monoclinic Pt₃NiSi₄ [No. 6], Ge substituting for Si (next to 2 Ni and 4 Pt), 1 out of 16
functional: DFT (PBE)
remark: doubtful: it includes the strain energy of another functional's geometry
substitution energy: 0.56 eV